Compound; Space group; Case; Method; Remark; Result
HfSn₃S₄Te₄; C2, #5; -; r²SCAN; doubtful: it includes the strain energy of another functional's geometry; enthalpy of formation -0.54 eV atom⁻¹
zirconium germanate (ZrGeO₄); P4/nbm, #125; (001) biaxial strain, ε = +2%; rigid-ion Morse (force field); -; "energy relative to the unstrained structure 13.09 meV atom⁻¹; mean in-plane stress (negative in compression) 9.684 GPa"
HfZr₇B₄N₄; Cm, #8; -; r²SCAN; -; first-shell ⟨d⟩ at the Zr site 2.336 angstrom
MgHg4Se2Te3; I-4m2; -; SevenNet-l3i5 (machine-learned potential); without LO-TO splitting; highest Γ-point phonon frequency 242 cm^-1
Cs₂SnPbSe₆; P1, #1; (001) biaxial strain, ε = -2%; HSE06; doubtful: it relaxed to a cell whose proportions differ from the given one's by over 8%; electron effective mass m* 0.66 mₑ
SrCaO₂; P-3m1, #164; -; rigid-ion Morse (force field); -; ΔE relative to the P-3m1 ordered structure (25% unlike pairs) -0.056 meV atom⁻¹
GeOTe; P2₁/m, #11; -; rev-vdW-DF2; -; average DOS within approximately ±0.2 eV of the Fermi level 0.325 states/eV per atom
C2H6Zn; P21/c; -; r²SCAN+D3(BJ); doubtful; hole effective mass mh* harmonically averaged over directions 1.718 mₑ